Formula; Symmetry; System; Functional; Remark; Result; measured
NbV4Ir; F-43m; on the lattice of NbV4Co; HSE06 hybrid DFT; -; calculated band gap 0.00 eV; -
C6H14P4O4Te2; P-1; +2.4% biaxial strain in the (001) plane; HSE06+D3(BJ); -; conduction-band effective mass 0.86 m_0; -
strontium platinum oxide SrPt4O8; R-3m; -; DFT (PBEsol); -; mean atomic volume 15.3 Å³ per atom; -
manganese monoboride (MnB); I41/amd; -; r2SCAN meta-GGA; -; "aggregate shear-wave velocity V_S 5.537 km/s; elastic-constant Debye temperature T_D 894.0 K"; MnB (Pnma): Debye temperature 356 K (calorimetric, low-temperature specific heat)
C10H12N2Se4; P-1; -; HSE06+D3(BJ); -; "calculated direct gap E_g,dir 3.381 eV; hole conductivity effective mass (directional harmonic mean) 2.111 m_0"; -
Mn-In compound MnIn12; Im-3; -; PBEsol+DMFT; -; "maximum long-time d-shell magnetic moment in the paramagnetic phase 3.669 μB; largest instantaneous d-electron local moment 3.784 μB"; -
C12H16HgN2S8; C2/m; -; r²SCAN+D3(BJ); -; ε(0) 6.1; -
Ni-Ga compound Ni3Ga; I4/mmm; -; r2SCAN meta-GGA; -; ⟨v_F⟩ 1.806 10⁵ m/s; -
silver vanadium sulfide AgVS2; R3m; on the lattice of NaVS2; DFT (PBEsol); -; net spin moment 0.50 μ_B/atom; -
Hf2Cu2GeSiAs2; P-4m2; -; r²SCAN+SOC; -; mean atomic volume 16.1 Å³ per atom; -
calcium tantalum cobalt silicide Ca2TaCo4Si3; P-4m2; -; DFT (PBEsol); without LO-TO splitting; top zone-centre optical mode 385 1/cm; -
Mn-Fe-Co compound Mn3Fe2Co2; R3m; +0.5% biaxial strain in the (0001) plane; r²SCAN+rVV10; -; calculated band gap 0.00 eV; -
Zn3Hg2SSe4; R3m; -; HSE06 hybrid DFT; -; calculated band gap 0.93 eV; -
Cd4Mg2Se4TeS; Cm; -; PET-OMat-S (machine-learned potential); -; "Voigt–Reuss–Hill shear modulus 15.39 GPa; modulus of elasticity (Hill average) 41.30 GPa; Poisson's ratio (Hill) 0.342; polycrystalline longitudinal sound velocity 3.729 km/s; aggregate shear-wave velocity V_S 1.827 km/s; elastic-constant Debye temperature T_D 198.3 K"; -
W3NbS4Se4; Imm2; -; r²SCAN+SOC; doubtful: it includes the strain energy of another functional's geometry; enthalpy of formation -0.82 eV atom⁻¹; -
calcium silver germanide CaAg6Ge2; P4/mmm; +1% biaxial strain in the (001) plane; HSE06 hybrid DFT; -; mean atomic volume 19.6 Å³ per atom; -
CaLi2AsP; Cm; -; r2SCAN meta-GGA; -; "near-Fermi-level density of states (DOS, window half-width ≈ 0.4 eV) 0.107 states/eV per atom; energy relative to the ordered I4mm structure -3.486 meV per atom"; -
Co6PtNi; C2/m; -; DFT (PBEsol); -; "a-axis lattice constant 7.891 Å; b-axis lattice constant 3.545 Å; cell length c 7.097 Å; theoretical density 11.37 g/cm³; mean nearest-neighbour (NN) spacing 2.428 Å; angle between the a and c axes of the conventional cell 116.6 deg"; -
Ge2Si2C; Imm2; at 4 GPa; DFT (PBEsol); -; mean atomic volume 16.3 Å³ per atom; -
Sn2TeS6; P-31m; -; TASK; -; hole conductivity effective mass (directional harmonic mean) 1.353 m_0; -
ordered Hf0.75Zr0.25O2; Amm2; +2% biaxial strain in the (001) plane; HSE06 hybrid DFT; -; calculated band gap 5.69 eV; -
SrHOBr; P63mc; -; MACE-MPA-0 (machine-learned potential); -; frequency of the lowest Γ-point optical mode (negative values denote imaginary frequencies) 35.12 1/cm; -
silver tin selenide AgSn2Se3; C2/m; Immm order; WC; -; near-Fermi-level density of states (DOS, window half-width ≈ 0.4 eV) 0.321 states/eV per atom; -
H8As2ClF; F-43m; -; PET-MAD-S 1.6+D3(BJ) (machine-learned potential); -; mean atomic volume 11.5 Å³ per atom; -
FeAg9Zn2; P4/mmm; -; r2SCAN meta-GGA; -; net spin moment 0.26 μ_B/atom; -
Cs-Na-Bi compound CsNa2Bi; Pmmn; -; DFT (PBEsol); -; "near-Fermi-level density of states (DOS, window half-width ≈ 0.2 eV) 0.141 states/eV per atom; Voigt–Reuss–Hill shear modulus 6.22 GPa; modulus of elasticity (Hill average) 15.80 GPa; Poisson's ratio (Hill) 0.271; polycrystalline longitudinal sound velocity 2.209 km/s; aggregate shear-wave velocity V_S 1.239 km/s"; -
calcium gold arsenide CaAuAs; P-6m2; +2.4% uniaxial strain along [1-100]; MS-PBEl; -; mean atomic volume 23.4 Å³ per atom; -
Lu-Zr-Ru compound Lu3ZrRu4; C2/m; -; MACE-MPA-0 (machine-learned potential); -; "Voigt–Reuss–Hill shear modulus 51.57 GPa; modulus of elasticity (Hill average) 137.1 GPa; Poisson's ratio (Hill) 0.329; polycrystalline longitudinal sound velocity 4.180 km/s; aggregate shear-wave velocity V_S 2.108 km/s; elastic-constant Debye temperature T_D 267.3 K"; -
titanium tin hafnium sulfide Ti2SnHfS8; P3m1; -; r²SCAN+rVV10; -; enthalpy of formation -1.39 eV atom⁻¹; -
Au-In compound Au3In; I4/mmm; -; r2SCAN meta-GGA; -; "a-axis lattice constant 4.177 Å; cell length c 8.437 Å; theoretical density 15.92 g/cm³; mean nearest-neighbour (NN) spacing 2.953 Å"; -
iridium rhodium selenide Ir2RhSe8; P-1; -; PET-OMat-S (machine-learned potential); -; mean atomic volume 20.1 Å³ per atom; -
CoCu6Al7; P2/m; -; r2SCAN meta-GGA; -; enthalpy of formation -0.26 eV atom⁻¹; -